First-principles data

SrPd<sub>6</sub>Al<sub>4</sub> (P-6m2) | r²SCAN | permittivity at 633 nm (ε1): -5.9 | permittivity at 633 nm (ε2): 13
CaAg<sub>3</sub>In<sub>3</sub> (Pmmn) | r²SCAN | permittivity at 633 nm (ε1): -14 | permittivity at 633 nm (ε2): 16
Mg2RhPd (P4/mmm) | r²SCAN | permittivity at 633 nm (ε1): -7.6 | permittivity at 633 nm (ε2): 18
Hf<sub>6</sub>CoP<sub>2</sub> (P-62m) | r²SCAN | permittivity at 633 nm (ε1): -0.83 | permittivity at 633 nm (ε2): 24